RbKTiCl6 [F-43m]
functional: r2SCAN
remark: doubtful
conduction-band effective mass: 2.57 m0

NiCu(11-20) surface [P-6m2], 3.7 Å thin film
functional: PBEsol
⟨d_NN⟩: 2.356 Å
slab thickness between the outermost nuclei: 2.415 Å
minimum distance between any two atoms: 2.235 Å

YSc4Al2InN8 [Pm]
functional: PBEsol
average nearest-neighbor distance around In (CN = 6): 2.306 Å
average nearest-neighbor distance around Al (CN = 6): 2.152 Å

Ga2NP(11-20) surface [P3m1], 3.6 Å thin film
functional: MACE-MPA-0 (machine-learned potential)
surface energy γ: 0.32 J/m²